Compound, Space group, Functional, Remark, Result
Ca2PI, P3m1, PBEsol, -, wavenumber of the lowest-lying optical phonon at the Brillouin zone centre (negative if imaginary) 61.05 1/cm; mean clamped-ion dielectric constant 5.385; zero-frequency electronic refractive index (directional average) 2.321; birefringence (ne − no) -0.122
Al3Si5N9O, Pbcm, r2SCAN, -, wavenumber of the lowest-lying optical phonon at the Brillouin zone centre (negative if imaginary) -285.7 1/cm; mean clamped-ion dielectric constant 4.479; zero-frequency electronic refractive index (directional average) 2.116
Ti-Zr-Co compound Ti2ZrCo3, P4/mmm, LDA, -, wavenumber of the lowest-lying optical phonon at the Brillouin zone centre (negative if imaginary) 90.00 1/cm
PbHf4C2Se, P-6m2, PET-OMat-S (machine-learned potential), -, wavenumber of the lowest-lying optical phonon at the Brillouin zone centre (negative if imaginary) 53.30 1/cm
Sc2GeSe4, C2/m, MACE-MPA-0 (machine-learned potential), -, wavenumber of the lowest-lying optical phonon at the Brillouin zone centre (negative if imaginary) 53.82 1/cm
cadmium mercury zinc telluride (Cd3Hg2ZnTe6), P3m1, Stillinger-Weber (force field), -, wavenumber of the lowest-lying optical phonon at the Brillouin zone centre (negative if imaginary) 21.32 1/cm
TaSiSe2, P6_3/mmc, PBEsol, -, wavenumber of the lowest-lying optical phonon at the Brillouin zone centre (negative if imaginary) 16.63 1/cm
Mg-Rh-Cu-Zn compound MgRhCuZn, Pmmm, SevenNet-l3i5 (machine-learned potential), -, wavenumber of the lowest-lying optical phonon at the Brillouin zone centre (negative if imaginary) 116.3 1/cm
Zr-In-Ga compound Zr3In2Ga, P4/mmm, HSE06, -, wavenumber of the lowest-lying optical phonon at the Brillouin zone centre (negative if imaginary) 77.25 1/cm
hafnium zirconium niobium sulfide (HfZr2NbS8), I4/mmm, MACE-MPA-0 (machine-learned potential), -, wavenumber of the lowest-lying optical phonon at the Brillouin zone centre (negative if imaginary) -87.16 1/cm
Co-Mn compound CoMn7, Fm-3m, PBEsol, not the ground state; doubtful, wavenumber of the lowest-lying optical phonon at the Brillouin zone centre (negative if imaginary) 87.74 1/cm
Nb-W-Mo compound Nb5WMo4, P4/mmm, PET-OMat-S (machine-learned potential), -, wavenumber of the lowest-lying optical phonon at the Brillouin zone centre (negative if imaginary) 41.02 1/cm
hafnium tungsten ruthenium silicide (Hf2WRu3Si3), Amm2, PET-OMat-S (machine-learned potential), -, wavenumber of the lowest-lying optical phonon at the Brillouin zone centre (negative if imaginary) 81.08 1/cm
Ni3GaVSe8, R3m, PET-OMat-S (machine-learned potential), -, wavenumber of the lowest-lying optical phonon at the Brillouin zone centre (negative if imaginary) 72.00 1/cm
AlIn4AsSb4, R3m, PET-OMAD-S (machine-learned potential), -, wavenumber of the lowest-lying optical phonon at the Brillouin zone centre (negative if imaginary) 28.18 1/cm
barium zirconium oxide (Ba4Zr3O10), I4/mmm, rigid-ion Morse (force field), -, wavenumber of the lowest-lying optical phonon at the Brillouin zone centre (negative if imaginary) 50.62 1/cm
CdAt2, I-42d, PBEsol, -, wavenumber of the lowest-lying optical phonon at the Brillouin zone centre (negative if imaginary) 23.33 1/cm; mean clamped-ion dielectric constant 5.817; zero-frequency electronic refractive index (directional average) 2.412
Sc-Ir-Co-Au compound Sc4IrCoAu2, R-3m, MACE-MPA-0 (machine-learned potential), -, wavenumber of the lowest-lying optical phonon at the Brillouin zone centre (negative if imaginary) 49.56 1/cm
Ta-W-Ti compound Ta2W3Ti2, R-3m, EAM (force field), -, wavenumber of the lowest-lying optical phonon at the Brillouin zone centre (negative if imaginary) 112.2 1/cm
tin chromium telluride (Sn2Cr3Te8), C2/m, MACE-MPA-0 (machine-learned potential), -, wavenumber of the lowest-lying optical phonon at the Brillouin zone centre (negative if imaginary) 34.24 1/cm
scandium tin carbide (Sc3SnC2), P6_3/mmc, PBEsol, -, wavenumber of the lowest-lying optical phonon at the Brillouin zone centre (negative if imaginary) 49.51 1/cm
Zr-Pd-Au compound Zr4Pd3Au, Pm, MACE-MPA-0 (machine-learned potential), -, wavenumber of the lowest-lying optical phonon at the Brillouin zone centre (negative if imaginary) 56.69 1/cm
GeC, R3m, PBEsol, -, wavenumber of the lowest-lying optical phonon at the Brillouin zone centre (negative if imaginary) 20.43 1/cm
Cr3As2O8, P-1, MACE-MPA-0 (machine-learned potential), not the ground state, wavenumber of the lowest-lying optical phonon at the Brillouin zone centre (negative if imaginary) 83.19 1/cm